Calculations on the reaction MoO2Cl2 → MoOCl2* + O* at a full inhibitor layer of aniline (bound by aniline → C6H6N* + ½ H2; 2.0 per nm²), less one molecule per cell, on bare Co(0001) slab (1.47 nm² cell) with r2SCAN+rVV10 (remark: not checked against measurements; the inhibitors move aside, over an unknown barrier) yield a reaction energy with the products still adsorbed, referenced to the separated reactants of -2.34 eV.